DFT results

Cs3Hg2F7 [I4/mmm]
functional: HSE06 hybrid DFT
computed lowest direct bandgap: 4.74 eV
computed band gap including spin-orbit coupling: 2.98 eV
computed minimum direct band gap with spin-orbit coupling: 4.62 eV

Rb3Ce(BO3)2 [P-3m1]
functional: r²SCAN+U
m(Ce): 0.95 Bohr magnetons

Sc3Hf3NbN8 [R-3m]
functional: r2SCAN meta-GGA
Hf quadrupolar coupling magnitude: 294 MHz
highest Hf NQR frequency: 61.2 MHz
electric field gradient (EFG) V_zz at niobium nuclei: -0.04 ×10²¹ V/m²

BiTeI [P63mc]
functional: r²SCAN+rVV10 shifted to the HSE06 gap
real part of the refractive index at 589 nm with the electric field perpendicular to c: 4.60
refractive index n in the crystallographic c direction at λ = 589 nm: 3.88

LaFeGe2 [Cmmm]
functional: r2SCAN meta-GGA
5d-projected electron count per La site in the occupied bands: 2.2
occupied La 5d band center relative to the Fermi level: -2.73 eV
4f-projected electron count per La site in the occupied bands: 0.2
occupied La 4f band center relative to the Fermi level: -1.69 eV
3d-projected electron count per Fe site in the occupied bands: 6.8
occupied Fe 3d band center relative to the Fermi level: -2.71 eV

Cs3VS4 [Pnma]
functional: r²SCAN+rVV10
nearest-neighbour V–S distance: 2.14 Å
nearest-neighbour Cs–S distance: 3.43 Å

VWSb [I4/mmm]
functional: r²SCAN+rVV10
electric field gradient (EFG) V_zz at vanadium nuclei: 0.15 ×10²¹ V/m²
asymmetry parameter of the electric field gradient at V: 0.00
V quadrupolar coupling magnitude: 0.193 MHz
highest V NQR frequency: 0.041 MHz
electric field gradient (EFG) V_zz at tungsten nuclei: 7.64 ×10²¹ V/m²
asymmetry parameter of the electric field gradient at W: 0.00

LaAlV2O8 [P-3m1]
functional: HSE06 hybrid DFT
computed band gap: 4.82 eV